DFT results

Crystal; Space group; Case; Method; Remark; Result
ordered Hf0.5Zr0.25Ti0.25PtS4; C2/m; -; HSE06+D3; -; "average distance d_avg from Zr to the 6 nearest atoms 2.544 Å; average distance d_avg from Ti to the 6 nearest atoms 2.427 Å"
SnSSe; -; S-site Bi in a sheet, substitution level 1/12; HSE06; -; "calculated largest eigenvalue gap in the neighborhood of the Fermi level 0.816 eV; calculated gap between the highest occupied and lowest unoccupied levels 0.816 eV; M_tot per cell 1 Bohr magnetons; largest atomic spin magnetic moment 0.339 Bohr magnetons"
SbTeS; P-1; -; SOGGA; -; bulk modulus 24 GPa
Y4S3O4; Amm2; neutral Y-site vacancy (site 2 of 3), 33 atoms per supercell; BEEF-vdW; -; "M_tot per cell 1 Bohr magnetons; largest atomic spin magnetic moment 0.162 Bohr magnetons"
VCrMnSi (vanadium chromium manganese silicide); F-43m; (110) slab, slab thickness = 6.0 Å; r2SCAN; doubtful; work function 4.78 eV
Y8Ge3PS4; R-3m; neutral S-site vacancy (site 1 of 2), 32 atoms per supercell; LDA; -; electronic density of states near the Fermi level (within about 0.4 eV) 0.324 states/eV per atom
TiVO4 (titanium vanadium oxide); Pca2_1; -; PBEsol; -; bulk modulus 209 GPa
intermetallic Ti4CoPd; P4/mmm; -; MACE-MPA-0 (machine-learned potential); doubtful: it relaxed to a cell whose proportions differ from the given one's by over 8%; average volume per atom 15.2 Å³/atom
intermetallic WIr; -; (110)-oriented film, t ≈ 8 Å, outermost Ir atoms replaced with Pt; TASK; -; electronic density of states near the Fermi level (within about 0.2 eV) 0.624 states/eV per atom
intermetallic Ti6CoCu; I4/mmm; (100) slab, slab thickness = 8.4 Å; r2SCAN; -; work function 3.93 eV
SnGe2 (tin germanide); I-4m2; -; r2SCAN+SOC; -; electronic density of states near the Fermi level (within about 0.4 eV) 0.048 states/eV per atom
intermetallic Au5Ag4Zn4; P-1; neutral Au-site vacancy (next to 8 Au and 4 Zn), 26 atoms per supercell; r2SCAN; -; "average outward movement of the atoms coordinating the defect site -0.082 Å; displacement d_max of the most displaced host atom 0.189 Å"